Calculated properties

Compound & Case & Functional & Remark & Molecular adsorption energy, E(surface + molecule) − E(surface) − E(molecule) [eV] \\
\hline
amorphous SiO₂ with 4.1 OH/nm² & bis(ethylcyclopentadienyl)ruthenium adsorbed on a full inhibitor layer of hexamethyldisilazane (bound by SiMe3(NHSiMe3) + H* → SiC3H9* + SiC3H11N; 2.8 per nm²), 1.45 nm² surface unit cell & optB88-vdW//r²SCAN+rVV10 & not checked against measurements; one patch of a glass that a learned potential made; the slab has a lower form & -0.81 \\